Computed values

At the r2SCAN on r2SCAN+rVV10 geometries level, a substrate-free Hf0.5Zr0.5O2 film 6 cation layers thick, cut parallel to the (010) plane of the antipolar Pbca crystal (indices in the a, b, c = 10.0, 5.2, 5.1 Å setting, Hf/Zr alternating plane by plane, after adsorption of 2 HF per side per 51 Å² cell) (remark: not checked against measurements; the bare film is only metastable) shows an energy change from the bare film (per HF taken up, negative if favorable) of -2.713 eV.
According to HSE06 on r2SCAN+rVV10 geometries, a substrate-free ZrO2 film 6 cation layers thick, cut parallel to the (100) plane of the antipolar Pbca crystal (top and bottom surfaces each with 2 HF added per 27 Å², Miller indices of the 10.1 × 5.3 × 5.1 Å cell) (remark: not checked against measurements; the bare film is only metastable) has an energy change from the bare film (per HF taken up, negative if favorable) of -2.145 eV.
According to r2SCAN+rVV10, a free-standing (0001) film of 6 cation layers cut from wurtzite (P63mc) AlN (2×2 cell, with 1 × (F⁻ added on the positive face and H⁺ added on the negative face) per 33 Å² cell, faces named by its polarization as cut) (remark: not checked against measurements; the film left that phase as it relaxed, and what it became depends on the search; the bare film is only metastable) has an energy change from the bare film (per pair of charges put on the faces, taking up HF, negative if favorable) of -9.010 eV.
According to PBEsol on r2SCAN+rVV10 geometries, a free-standing (001) film of 6 cation layers cut from polar orthorhombic (Pca21) HfO2 (polar axis c, with 1 HF taken up on each face per 26 Å² cell, faces named by its polarization as cut) (remark: not checked against measurements; the film left that phase as it relaxed, and what it became depends on the search; rough, as the bare film leaves this phase) has an energy change from the bare film (per HF taken up, negative if favorable) of -2.334 eV.
At the LDA on r2SCAN+rVV10 geometries level, the 6-cation-layer free-standing (001) slab of C2/m θ-Al2O3 (2 HF adsorbed per side per 34 Å², (2×1) surface unit cell, indices of the 11.8 × 2.9 × 5.6 Å bulk cell) (remark: not checked against measurements) shows an energy change from the bare film (per HF taken up, negative if favorable) of -3.231 eV.